Computed values

r2SCAN+rVV10 run on zinc blende Al0.75Sc0.25N with Ca on 4.17% of the cation sites and O on 4.17% of the anion sites, stress-free, one quasi-random Al34Sc12Ca2N46O2 cell finished: unit-cell volume per cation site = 23.08 Å^3
r2SCAN+rVV10 run on sphalerite-type AlN with Mg and Mo occupying 6.25% and 2.08% of the cation sublattice, respectively, fully relaxed, single Al₄₄Mg₃MoN₄₈ SQS finished: unit-cell volume per cation site = 21.20 Å^3
r2SCAN+rVV10 run on antipolar orthorhombic (Pbca) HfO2 with Sn on 6.25% of the cation sites, clamped to the polar phase's (111) plane at +2% biaxial strain, in its own lowest orientation, one quasi-random Hf30Sn2O64 cell finished: unit-cell volume per cation site = 33.74 Å^3, mean biaxial stress (tension positive) = 8.8 GPa
r2SCAN+rVV10 run on antipolar orthorhombic (Pbca) Hf0.5Zr0.5O2 with La on 6.25% of the cation sites and Cl on 3.12% of the anion sites, stress-free, one quasi-random Hf15Zr15La2O62Cl2 cell finished: unit-cell volume per cation site = 34.57 Å^3
r2SCAN+rVV10 run on wurtzite Al₀.₇₅Sc₀.₂₅N:O with 6.25% anion-site substitution and 2.08% of cation sites vacant for charge compensation, (0001) film, biaxial strain ε = +3%, one Al₃₅Sc₁₂N₄₅O₃ quasirandom cell, lowest-lying unconstrained +P to −P path found, 48 f.u. finished: volume per cation site at the transition state = 22.87 Å^3, axial ratio c/a of the saddle-point configuration = 1.446, calculated band-gap energy (at the transition state) = 3.1 eV
r2SCAN+rVV10 run on polar orthorhombic HfO₂ (space group 29) with cation-site Gd at 12.5% and compensating O vacancies on 3.12% of the O sublattice, uniform switching through the tetragonal structure, (001) film, ε_biax = 0%, one quasirandom Hf₂₈Gd₄O₆₂ cell (remark: 4f levels left out) finished: volume per cation site at the transition state = 33.97 Å^3, calculated band-gap energy (at the transition state) = 4.4 eV
r2SCAN+rVV10 run on ZnO in the flat-layer P6_3/mmc-type hexagonal structure (planarity imposed), with Li on 16.7% and Al on 16.7% of cation sites, fully relaxed, single Zn₃₂Li₈Al₈O₄₈ SQS finished: unit-cell volume per cation site = 21.32 Å^3, c/a axial ratio = 1.260
r2SCAN+rVV10 run on (Be, Zr)-codoped w-GaN with Be on 25% and Zr on 25% of cation sites, fully relaxed, single Ga₂₄Be₁₂Zr₁₂N₄₈ SQS finished: unit-cell volume per cation site = 22.64 Å^3, c/a axial ratio = 1.549, mean u parameter = 0.3972
r2SCAN+rVV10 run on polar orthorhombic (Pca21) Hf0.5Zr0.5O2 with Ce on 12.5% of the cation sites, (001) film at +2% biaxial strain, one quasi-random Hf14Zr14Ce4O64 cell, uniform polarization reversal with the polar and spacer layers swapping roles finished: volume per cation site at the transition state = 35.67 Å^3, calculated band-gap energy (at the transition state) = 2.3 eV
r2SCAN+rVV10 run on polar orthorhombic Hf₀.₅Zr₀.₅O₂ (space group 29) with cation-site Pr at 6.25% and compensating O vacancies on 1.56% of the O sublattice, zero stress, single Hf₁₅Zr₁₅Pr₂O₆₃ SQS cell, homogeneous polarization switching with polar and spacer layers interchanged (remark: the band's highest image may be no saddle; another path to the same state is lower; 4f levels left out) finished: volume per cation site at the transition state = 36.11 Å^3, calculated band-gap energy (at the transition state) = 3.9 eV
r2SCAN+rVV10 run on polar orthorhombic ZrO₂ (space group 29) with cation-site Lu at 6.25% and compensating O vacancies on 1.56% of the O sublattice, Zr₃₀Lu₂O₆₃ SQS (one configuration), (111) film strained biaxially by +2%, collective polarization reversal with role reversal of polar and spacer layers finished: volume per cation site at the transition state = 34.67 Å^3, calculated band-gap energy (at the transition state) = 4.1 eV
r2SCAN+rVV10 run on polar orthorhombic Hf₀.₅Zr₀.₅O₂ (space group 29) with cation-site La at 12.5% and compensating O vacancies on 3.12% of the O sublattice, coherent with the (001) plane of the polar phase at 0% biaxial strain, in its own most stable orientation, one SQS supercell (Hf₁₄Zr₁₄La₄O₆₂) finished: unit-cell volume per cation site = 34.87 Å^3, mean biaxial stress (tension positive) = -0.1 GPa
r2SCAN+rVV10 run on orthorhombic antipolar ZrO₂ (space group No. 61, Pbca) containing lanthanum on 6.25% of its cation sites and charge-balancing oxygen vacancies on 1.56% of its O sites, coherent with the (111) plane of the polar phase at +2% biaxial strain, in its own most stable orientation, one SQS supercell (Zr₃₀La₂O₆₃) finished: unit-cell volume per cation site = 35.06 Å^3, mean biaxial stress (tension positive) = 6.2 GPa
r2SCAN+rVV10 run on (Zn, Ge)-codoped w-AlN with Zn on 16.7% and Ge on 16.7% of cation sites, stress-free, one Al₃₂Zn₈Ge₈N₄₈ SQS, most favourable unconstrained ferroelectric reversal path identified in a cell of 48 f.u. finished: volume per cation site at the transition state = 21.89 Å^3, axial ratio c/a of the saddle-point configuration = 1.637, calculated band-gap energy (at the transition state) = 2.2 eV
r2SCAN+rVV10 run on polar orthorhombic (Pca21) Hf₀.₅Zr₀.₅O₂ with La on 6.25% of the cation sites and W on 3.12% of the cation sites, stress-free, one Zr₁₅Hf₁₄La₂WO₆₄ SQS, most favourable unconstrained ferroelectric reversal path identified in a cell of 32 f.u. finished: volume per cation site at the transition state = 34.54 Å^3, calculated band-gap energy (at the transition state) = 3.5 eV
r2SCAN+rVV10 run on wurtzite AlN with Ga on 8.33% of the cation sites and Y on 8.33% of the cation sites, stress-free, one quasi-random Al40Ga4Y4N48 cell, uniform polarization reversal through the layered hexagonal structure finished: volume per cation site at the transition state = 20.81 Å^3, axial ratio c/a of the saddle-point configuration = 1.273, calculated band-gap energy (at the transition state) = 3.2 eV